First-principles data

| formula | symmetry | case | functional | remark | result |
|---|---|---|---|---|---|
| Fe2GeSi | P4/mmm | - | LDA | doubtful: it includes the strain energy of another functional's geometry | formation energy -0.26 eV per atom |
| InSn5 | - | (010) film, about 14 Å thick ({110} on the underlying tetragonal axes), with Ge for the outermost Sn | r2SCAN | - | work function 4.61 eV |
| Al3B2As5 | I-4m2 | (100) surface, 5.6 Å film | LDA | doubtful: it includes the strain energy of another functional's geometry | surface energy 1.05 J/m² |
| VMo2B2 | P4/mbm | (101) surface, 6.9 Å film | r2SCAN+SOC | doubtful: it includes the strain energy of another functional's geometry | surface energy 3.69 J/m² |
| trigonal CsLiTeCl6 | P312 | - | PBEsol | - | volume 32.1 Å³ per atom |
| trigonal HfTaC2 | P3m1 | Nb-on-Hf substitution (site 1 of 3), 1 in 9 | HSE06 | doubtful: it includes the strain energy of another functional's geometry | substitution energy 0.94 eV |
| (110) tetragonal RuIrCuAl surface | P4mm | 4.0 Å film | PBEsol+DMFT | - | largest lasting moment of a d shell in the paramagnet 0.281 μB; largest instantaneous moment of a d shell 1.546 μB; mass enhancement of the quasiparticles 1.140 |
| rhombohedral Sc4AgZnGa2 | R-3m | La-on-Sc substitution (8-fold site), 1 in 16 | r2SCAN+D3(BJ) | - | substitution energy 1.02 eV |
| tetragonal RuCuCo2Al4 | I4/mmm | neutral Cu on the Ru site, 32-atom cell, from the pure elements | LDA | doubtful: it includes the strain energy of another functional's geometry | formation energy 0.93 eV |
| (010) monoclinic SrVO3 surface | P2_1/m | 5.9 Å film | HSEsol | - | electron affinity 1.44 eV |
| Ag2Al | Cm | (010) surface, 7.3 Å film | PBEsol | - | work function 4.39 eV |
| (001) tetragonal MgCuP surface | P4/nmm | 12.2 Å film | sX-LDA | - | calculated smallest direct gap 0.671 eV |
| monoclinic CaAg2ZnF8 | C2/m | neutral Cu in an interstitial position, 24-atom cell, from the pure elements | HSE06 | doubtful: it includes the strain energy of another functional's geometry | formation energy -4.12 eV |
| monoclinic Mg3Ag2Ga9 | C2/m | In-on-Ag substitution, 1 in 4 | r2SCAN | - | density of states within about 0.4 eV of the Fermi level 0.309 states/eV per atom |
| hexagonal YRu6As4 | P-6m2 | neutral Ru vacancy (12-fold site), 33-atom cell, from the pure elements | MACE-MPA-0 (machine-learned potential) | - | formation energy 0.42 eV |
| Y3FeAl3Sn2 | P-62m | (10-10) surface, 6.2 Å film | HSE06 | - | density of states within about 0.2 eV of the Fermi level 0.520 states/eV per atom |
| hexagonal Ti5Si3 | - | Cd-on-Si substitution, 1 in 12 | HSE06 | - | substitution energy 3.26 eV |
| hexagonal Zr4GaPN2 | P-6m2 | C-on-N substitution, 1 in 8 | PBEsol | - | density of states within about 0.4 eV of the Fermi level 0.269 states/eV per atom |
| (010) monoclinic BaC2 surface | C2/c | 9.4 Å film | r2SCAN | - | ionization potential 4.16 eV |
| HfTi3Bi2P2 | P3m1 | - | mTASK | - | density of states within about 0.2 eV of the Fermi level 0.295 states/eV per atom |
| (100) orthorhombic LaCN2F surface | Cmcm | 3.8 Å film | r2SCAN | - | ionization potential 6.49 eV |
| monoclinic ordered In0.6Ga0.4P0.8As0.2 | Cm | Hg-on-Ga substitution (site 2 of 2), 1 in 6 | HSE06 | - | calculated widest gap near the Fermi level 1.315 eV; calculated gap between filled and empty levels 0.000 eV |
| orthorhombic Sr2Bi2O7 | Imma | Ba-on-Sr substitution (site 1 of 2), 1 in 8 | PET-OMat-S (machine-learned potential) | - | substitution energy 0.55 eV |
| Pd3Ni4Ge4 | Imm2 | Al substituting for Ge (9-fold site), 1 in 12 | HSE06 | - | substitution energy -0.65 eV |